| compound | symmetry | case | functional | remark | result |
|---|---|---|---|---|---|
| NbAu4Ag | P4/mmm, #123 | - | SCAN | - | DOS near EF (about ±0.4 eV) 0.462 states/eV per atom |
| BaMnN3 | Cmcm, #63 | (100) slab, 6.2 Å slab | HSE03 | doubtful: the cells may differ in a second way, such as a distortion that only some of them made, so their differences needn't come from the stated change | total magnetic moment per atom 0.27 μ_B/atom |